{"compound": "initially unpassivated, dimerized silicon (100) in the buckled p(2×2) structure, after adsorbing 3.4 chlorine atoms per nm²", "system": "A = 1.18 nm² per surface cell", "method": "r2SCAN+rVV10", "remark": "this method missed its lab check on level shifts", "vacuum-level shift ΔE_vac from the unmodified surface, with the slab-interior potential as reference [eV]": 0.44}